Calculated properties

HSE06-D3(BJ)//r2SCAN+rVV10 predicts that the reaction Sc* + 3 F* + 2 Zn(C2H5)2(g) → Sc vacancy + ScF(C2H5)2(g) + 2 ZnF(C2H5)(g) at a top Sc atom (originally bonded to 5 F) on (100) ScF₃ at the fivefold site (periodic surface cell, 1.62 nm² in area) (remark: r2SCAN+rVV10 missed its lab check on which materials etch; includes a rearrangement of the surface; the vacancy's form may be peculiar to r2SCAN+rVV10) has an overall ΔE per removed atom of 8.50 eV.

rev-vdW-DF2 predicts that SiI₂OCH(CH₂N(CH₃)₂)(CH₃)* on NiSi(010), Ni/Si termination, axis setting b < a < c (remark: the surface itself rearranges) has a closest N(ads)–Si(surf) contact of 2.11 Å, a d_min(Si_ads-Si_surf) of 2.33 Å, a closest I(ads)–Ni(surf) contact of 2.83 Å, a longest intra-adsorbate C-C bond length of 1.53 Å, a max. C-N bond length (adsorbate) of 1.51 Å and an adsorbate C–O bond length of 1.44 Å.

DD-RSH-CAM predicts that Ge on Cd's site in zinc-blende CdTe [F-43m] (remark: a further charge may be stable) has a most positive stable charge state of 2 e and a minimum stable charge q_min of 0.00 e.

HSE06 gives As_Al in alpha-Al₂O₃ (total magnetic moment 1 μB for q = -3 and 0 μB for q = -4, metastable configuration at q = -3) (remark: one charge is never the lowest (negative U); an unsure charge correction; such energies were too low in their lab check) a vertical photoionization energy for electron emission from charge state -4 of 3.05 eV and a vertical transition energy for radiative hole capture, initial charge state -4 of 5.06 eV.

RPBE ΔSCF on r2SCAN+rVV10 geometries predicts that a surface Ir atom (bonded to H and 9 Ir; level with the adsorbate-free surface's top heavy atom; one of 2 alike) beside reacted SiH2(NEt2)2 (split into C8H20N2Si (on Ir) and 2 × H (on Ir)) on clean (111) surface of iridium (surface coverage 0.63 nm⁻²) (remark: its lab check passed, but had no case like this; other products may be lower) has a binding energy of the Ir 4f7/2 photoemission line (zero at the Fermi level, calibrated using one measured line) of 60.33 eV and an Ir 4f7/2 chemical shift referenced to the substrate's own Ir 4f7/2 line of -0.48 eV.

rev-vdW-DF2//r2SCAN+rVV10 predicts that Br/W(110) with 7.1 Br atoms nm⁻² adsorbed on the originally clean surface (periodic surface cell, 0.85 nm² in area) (remark: r2SCAN+rVV10 missed its lab check on level shifts) has an E_vac − E_F of 4.33 eV and a work-function difference, modified minus unmodified surface of -0.67 eV.

CCSD(T)//ωB97X-D3(BJ) gives the gas-phase dissociative electron attachment e⁻ + MgCpCl → MgCl⁻ + Cp (remark: not checked against measurements) a thermodynamic energy threshold E_thr at 0 K of 2.08 eV.

r²SCAN gives Cl on C's site next to vanadium (V, which isn't a vacancy) on Si's site in 4H-SiC [P63mc] (on the hexagonal site of C and the hexagonal site of Si, net spin 2 μB at charge 0 and 3 μB at charge -1, in a metastable form at charge 0) (remark: the spin is unsure; depends on the cell's size; such energies were too low in their lab check) a vertical photoionization energy for electron emission from charge state -1 of 0.65 eV and a vertical transition energy for radiative hole capture, initial charge state -1 of 1.96 eV.

HSE06 on r2SCAN geometries gives an extra Rh atom in amorphous Sc2O3 (charge +3, Fermi level at mid-gap, mean over cells' lowest sites) (remark: not checked against measurements; a learned potential made the glass) a formation energy with μ_Rh set to the energy of an isolated Rh atom of -2.06 eV.

DD-r2SCAN predicts that Tc_Si in beta-Si₃N₄ (N↑ − N↓ equivalent to 1 μB at q = +2 and 2 μB at q = +1) (remark: such barriers missed their lab check, and real ones can be far lower) has a classical activation energy for hole capture at charge +1, from the CC diagram of 0.01 eV and a Marcus barrier height for hole trapping at the defect with charge +1 of 0.01 eV.

HISS gives Sn on Hf's site next to interstitial Li in monoclinic HfO2 [P21/c] (net spin 1 μB at charge 0 and 0 μB at charge -1, in a metastable form at charge 0) (remark: one charge is never the lowest (negative U); the host also self-traps holes; such values missed their lab check) an emission linewidth at 0 K for hole capture by the -1 charge state of 0.60 eV.

rev-vdW-DF2 gives SiHCl₂ on Si-terminated tetragonal WSi₂(112) with 14.5 preadsorbed F atoms per nm² (slab area 1.24 × 10⁻¹⁴ cm² per cell) (remark: this method missed its lab check on clean surfaces; the surface itself rearranges; the layer rearranges into a higher form than its reference, and a lower one may exist; an adsorbed state may be short-lived; the layer has a lower arrangement that the search missed; may include a further rebuilding of the surface) an E_ads − E_ads(clean surface), positive if weaker of 0.89 eV.

r2SCAN+rVV10 predicts that a gain peak (mostly the antisymmetric deformation of CH3 bonded to Si) in the infrared difference spectrum (after less before, reacting groups only, field normal to the surface, 20 cm-1 line width) of the step S-H* + SiMe3(NMe2) → S-SiMe3* + HNMe2 on Ge(100)-(2×1), with one SH and one H on each dimer, and every SH on the same side of the row (1.3 nm² cell) (remark: the product may have lower forms) has a ν̃_harm of 1438 cm⁻¹.

ωB97M-V/C-PCM//B3LYP-D4 gives the aqueous oxidation of the Si-Si bond of SiH2-SiH2 in the ring SiH2(SiH2)4 (a cluster model of amorphous silicon) by H2O2 (+3 explicit H2O, 1 M etchant, 1-step oxidation, alternative to the lowest route found) (remark: this method missed its lab check) a Gibbs free energy of activation ΔG‡ at 25 °C for the greatest climb from the reactants or any previously reached minimum of 148.0 kJ mol⁻¹.

PBEsol (partly with r2SCAN force constants) + T-matrix and Boltzmann transport gives Cr_Ga in monoclinic Ga₂O₃ (octahedral Ga site, charge state +1, 2 unpaired electrons, no free-carrier scattering, 1×10²⁰ cm⁻³) (remark: the same calculation in r2SCAN missed its lab check on dopants that give free carriers; leaves out scattering by the defect's spin or reorientation; the change in the bonds probably reaches beyond the atoms calculated; the longest shear waves are probably too slow; sensitive to a small gap between the defect's levels) a ⟨τ_ph-def⁻¹⟩ at 1 THz (mass difference only) of 0.0059 ns⁻¹.

PBEsol ΔSCF on r2SCAN geometries gives Al on Y's site next to Ge on Y's site in cubic Y2O3 [Ia-3] (charge +1, on the Y site with 6 O at 2.28 Å and the Y site with 6 O at 2.25 to 2.33 Å, atom: Al with 5 O at 1.84 to 2.05 Å, part of the defect) (remark: such values missed their lab check, which had only other elements) an Al 2p core-level binding energy shift relative to substitutional Al on the Y site in charge state 0 of 0.19 eV.